At the ωB97M-V//ωB97X-D3(BJ) level, the gas-phase abstraction BBr3 + SiCl3 → BBr2 + SiBrCl3 shows a reaction enthalpy at 298 K of 32.1 kJ/mol, a Gibbs energy of reaction at 100 °C and 1 bar of 30.7 kJ/mol, a Gibbs energy of reaction at 200 °C and 1 bar of 30.4 kJ/mol, a Gibbs energy of reaction at 300 °C and 1 bar of 30.0 kJ/mol and a Gibbs energy of reaction at 400 °C and 1 bar of 29.7 kJ/mol.
At the ωB97M-V//ωB97X-D3(BJ) level, the gas-phase addition WOF4 + CH3OH → W(CH3O)(OH)F4 (remark: not checked against measurements) shows a reaction enthalpy at 298 K of -53.0 kJ/mol, a Gibbs energy of reaction at 100 °C and 1 bar of 2.3 kJ/mol, a Gibbs energy of reaction at 200 °C and 1 bar of 17.5 kJ/mol, a Gibbs energy of reaction at 300 °C and 1 bar of 32.5 kJ/mol and a Gibbs energy of reaction at 400 °C and 1 bar of 47.3 kJ/mol.
According to PBE0-D3(BJ)//ωB97X-D3(BJ), the gas-phase insertion IrH(CO)4 + SiH2 → Ir(SiH3)(CO)4 (remark: the same calculation in ωB97M-V missed its lab check on transition metals' reaction enthalpies) has a reaction enthalpy at 298 K of -279.0 kJ/mol.
According to CCSD(T)//ωB97X-D3(BJ), the abstraction MoOCl3(g) + SiH3(g) → MoOCl2(g) + SiH3Cl(g) (remark: the same calculation in ωB97M-V missed its lab check on transition metals' reaction enthalpies) has a reaction enthalpy at 298 K of -134.7 kJ/mol.
At the rev-vdW-DF2//PBE0-D3(BJ) level, the gas-phase reaction SiH2(CH3)2 → SiHCH3 + CH4 (remark: not checked against measurements) shows a reaction enthalpy at 298 K of 213.7 kJ/mol.
At the rev-vdW-DF2//PBE0-D3(BJ) level, the gas-phase reaction cyclo[C(CH2CH3)CH2CH2CH2CH] → cyclo[C(CH2CH3)CH2CH2CHCH] + H (remark: not checked against measurements) shows a reaction enthalpy at 298 K of 339.7 kJ/mol.
At the ωB97M(2)//PBE0-D3(BJ) level, the gas-phase reaction ZnCl2 + HF → ZnFCl + HCl (remark: not checked against measurements) shows a reaction enthalpy at 298 K of 57.9 kJ/mol.
At the ωB97M(2)//PBE0-D3(BJ) level, the gas-phase reaction SbH2(nPr) → SbH + C3H8 (remark: not checked against measurements) shows a reaction enthalpy at 298 K of 68.8 kJ/mol.